Computed values

compound	system	method	remark	lasting energy change (of the relaxed slab and whatever left it, at rest, over the untouched slab and the free projectile) [eV]
dimerized Si(100) (2×1) with a single F chemisorbed on every dimer atom	one impact of a neutral 35 eV Ar atom, incident along the normal, aimed at a point 0.1 Å from the highest Si atom, on a line that passes 0.59 Å from F 1.5 Å above the top and 0.10 Å from Si at the top, slab at 0 K	r2SCAN+rVV10 on r2SCAN geometries	not checked against measurements; one trajectory, not a mean	3.29
fluorinated (-111)-oriented surface of monoclinic-phase HfO2 with fluorine at 18.3 atoms per square nanometre	one impact of a neutral 15 eV Ar atom, incident along the normal, aimed at a point 0.1 Å from the highest Hf atom, on a line that passes 0.54 Å from F 1.8 Å above the top and 0.10 Å from Hf at the top, slab at 0 K	PBEsol on r2SCAN geometries	not checked against measurements; one trajectory, not a mean	1.23